{"compound": "ScBaTe3", "space_group": "C2/m, no. 12", "method": "PET-OMat-S (machine-learned potential)", "remark": "doubtful: it relaxed to a cell whose proportions differ from the given one's by over 8%", "incompressibility [GPa]": 24}
{"compound": "BaSbBiO6", "space_group": "P312, no. 149", "method": "HSE", "remark": "without LO-TO splitting", "top zone-centre optical mode [cm^-1]": 658}
{"compound": "Li5RbH4At2", "space_group": "C222, no. 21", "method": "HSE", "calculated energy band gap [eV]": 3.92}
{"compound": "Cu2NiLa", "space_group": "R-3m, no. 166", "method": "r²SCAN", "DOS within ~0.2 eV of EF [states/eV per atom]": 0.815, "mean Fermi velocity ⟨vF⟩ [10⁵ m/s]": 2.990, "direction-averaged Drude plasma frequency [eV]": 4.065, "ħω_p,ab [eV]": 4.482, "bare c-axis plasma frequency ωp,c [eV]": 3.065, "product of resistivity and electron mean free path, averaged over directions [10⁻¹⁶ Ω m²]": 11.24}
{"compound": "K6B2Sb3As", "space_group": "P1", "method": "GGA-PBEsol", "transverse elastic wave velocity in the polycrystal [km s⁻¹]": 1.538, "Debye temperature (elastic) [K]": 157.6}
{"compound": "Al2B3N5", "space_group": "Imm2, no. 44", "system": "+2% biaxial strain parallel to (001)", "method": "HSE06+BSE", "refractive index at 589 nm including excitonic effects": 2.197}
{"compound": "Ga2CuPt2", "space_group": "P-3m1, no. 164", "method": "HSE", "volume [Å^3/atom]": 15.9}
{"compound": "Th2N2Se", "space_group": "P-3m1, no. 164", "system": "-1% uniaxial deformation along [1-100]", "method": "r²SCAN", "⟨ε⊥⟩ [%]": 0.322}
{"compound": "La3AsP", "space_group": "C2/m, no. 12", "method": "HSE", "volume [Å^3/atom]": 32.9}
{"compound": "InNb2", "space_group": "I4/mmm, no. 139", "method": "PBEsol+DMFT", "max. long-lived d moment (PM state) [μB]": 0.136, "largest instantaneous d-shell magnetic moment [μB]": 1.754, "quasiparticle mass enhancement": 1.131}
{"compound": "SnCu", "space_group": "P6/mmm, no. 191", "method": "LDA", "calculated energy band gap [eV]": 0.00}
{"compound": "MAX-phase GaZr2C", "method": "GGA-PBEsol", "DOS within ~0.2 eV of EF [states/eV per atom]": 0.359, "shear modulus (VRH average) [GPa]": 94.17, "Hill Young's modulus EH [GPa]": 229.8, "total energy with respect to the R3m structure [meV/atom]": -25.75, "Hill-averaged Poisson ratio": 0.220, "longitudinal acoustic velocity (polycrystalline average) [km s⁻¹]": 6.306}
{"compound": "Sn2Sb2Te2Se3", "space_group": "Cm, no. 8", "method": "MACE-MPA-0 (machine-learned potential)", "volume [Å^3/atom]": 31.7}
{"compound": "cubic Laves phase Cr2Ta", "system": "ε = +2% along [111], all other strain components zero", "method": "rev-vdW-DF2", "DOS within ~0.2 eV of EF [states/eV per atom]": 1.046}
{"compound": "WMoZr2Ge4Si4", "space_group": "C222, no. 21", "method": "LDA", "remark": "doubtful: it includes the strain energy of another functional's geometry", "E_f [eV per atom]": -0.38}
{"compound": "ZnHgCa2Te4", "space_group": "R3m, no. 160", "method": "vdW-DF2", "E_f [eV per atom]": -0.85}